DFT results

ZrTiN2 (space group I41/amd), (001) surface, 6.6 Å film by DFT-r2SCAN => γ<sub>surf</sub> 1.48 J/m²